When Ag2 Ca1 Se2 (P-3m1) is calculated with HSE06, the computed band gap is 1.5 eV.
We ran r2SCAN on Ba3Sn2 (P43212) and found that its computed band gap is 0.6 eV.
When Ga4 Ge1 Sb2 Te1 (I-42m) is calculated with r2SCAN+rVV10, the computed band gap is 0.6 eV.
We ran HSE06 on O5 Sb2 (C2/c) and found that its computed band gap is 2.3 eV. In experiments on O5 Sb2 (phase not stated), the band gap is 3.0 eV (anodic passive film on the metal).
When Al3 B1 C1 (P6_3/mmc) is calculated with r2SCAN, the computed band gap is 0.7 eV.
We ran PBE0 on Ga1 O3 Sc1 (C2/m) and found that its computed band gap is 6.1 eV.
When O4 Si1 Ti1 (F-43m) is calculated with r2SCAN, the computed band gap is 4.5 eV.
We ran r2SCAN on Al1 P1 S1 Zn1 (R3m) and found that its computed band gap is 2.6 eV.